Calculated properties

| Formula | Space group | Functional | Volume [Å³ per atom] |
|---|---|---|---|
| Al3B5N5As3 | P3m1 | mBEEF | 11.0 |
| Ba2Zn4Si3GeO14 | Pm | MACE-MPA-0 (machine-learned potential) | 14.9 |